DFT results

When SnFe₃Ge₂ (No. 191) is calculated with r2SCAN, the Fe-site μ_spin magnitude (incl. SOC) is 2.42 μ_B. When RhFeAc₂O₆ (No. 14) is calculated with r²SCAN+U, the ΔEf is -2.66 eV per atom. We ran r2SCAN on Sc₄CTe₂Se (No. 10) and found that its bare Drude plasma energy is 2.45 eV, its lowest unscreened intraband plasma energy over electric-field directions is 1.72 eV, its lowest plasmon frequency is 17.47 eV, its total solar absorptance of an opaque surface is 63 %, its fraction of daylight transmitted by a 10-nm-thick film is 47 % and its width of the energy range where the principal components of Re ε differ in sign is 0.00 eV. We ran r2SCAN on Cr₃B₄ (No. 71) (remark: metallic, and in good metals electrons carry most of the heat) and found that its K/G is 1.10, its longitudinal sound velocity vL is 9.08 km s⁻¹, its shear-wave speed cs is 5.81 km s⁻¹, its average sound speed v_avg is 6.39 km s⁻¹, its ΘD is 943 K and its minimum lattice thermal conductivity is 2.8 W/(m·K). When ThGaInCl₆ (No. 163) is calculated with r²SCAN+rVV10, the In 5s electron count per atom (filled states) is 1.9, the occupied In 5s band centre relative to the VBM is -1.88 eV, the In 5p electron count per atom (filled states) is 0.7, the Ga 4s electron count per atom (filled states) is 2.0, the occupied Ga 4s band centre relative to the VBM is -2.63 eV and the Ga 4p electron count per atom (filled states) is 0.8. When C₁₅H₁₅F₂N₃O₄S (No. 2) is calculated with r²SCAN+rVV10 shifted to the HSE06 gap, the static refractive index n(0) is 1.83, the ε∞ is 3.36, the n at 589 nm is 1.96, the birefringence Δn at long wavelengths is 0.586, the birefringence at 589 nm is 0.845 and the direct optical absorption onset E_onset at 1 μm⁻¹ is 2.93 eV. When AlZn₅Sr₂ (No. 63) is calculated with r2SCAN, the Re εr at 633 nm wavelength is -11 and the imaginary relative permittivity (2nk) at 633 nm is 16. We ran r2SCAN on Ga₅PtTi₆ (No. 71) and found that its orbital-resolved DOS at EF for Ti 3d (eV⁻¹ per Ti atom) is 0.94, its orbital-resolved DOS at EF for Pt 5d (eV⁻¹ per Pt atom) is 0.38, its orbital-resolved DOS at EF for Ga 4s (eV⁻¹ per Ga atom) is 0.020 and its orbital-resolved DOS at EF for Ga 4p (eV⁻¹ per Ga atom) is 0.17. When AlGa₆Ba₁₂ (No. 12) is calculated with r2SCAN, the ΔEf is -0.28 eV per atom. We ran r²SCAN+U+rVV10 shifted to the HSE06 gap on VInF₃ (No. 12) and found that its calculated absorption onset relative to the band gap is 0.14 eV, its direct optical absorption onset E_onset at 10 μm⁻¹ is 3.89 eV, its α_direct at λ = 589 nm is 2.1 per μm and its ideal solar cell efficiency η (thickness L = 0.5 μm, direct absorption) is 19.2 %. When Pd₅MgLaP₂ (No. 123) is calculated with r2SCAN, the P 3p electron count per atom (filled states) is 3.5 and the occupied P 3p band centre relative to EF is -4.73 eV. When PtTa (No. 51) is calculated with r2SCAN, the closest Pt–Pt contact distance is 2.78 Å and the closest Ta–Ta contact distance is 2.78 Å. We ran r2SCAN on BiPt₅Co (No. 123) and found that its calculated Eg^SOC is 0.00 eV. When NpAgKTe₃ (No. 63) is calculated with r²SCAN+rVV10 shifted to the HSE06 gap, the calculated absorption onset relative to the band gap is 0.28 eV, the direct optical absorption onset E_onset at 10 μm⁻¹ is 1.73 eV, the α_direct at λ = 589 nm is 17 per μm and the ideal solar cell efficiency η (thickness L = 0.5 μm, direct absorption) is 25.1 %. When C₉H₁₀BF₄NO₂ (No. 2) is calculated with r²SCAN+rVV10, the abs(CQ) for N is 1.20 MHz and the highest ν_NQR(N) is 1.04 MHz. We ran r2SCAN on Zn₂RhSc₃ (No. 65) and found that its resistivity–mean free path product along the worst axis is 19.3 ×10⁻¹⁶ Ω m².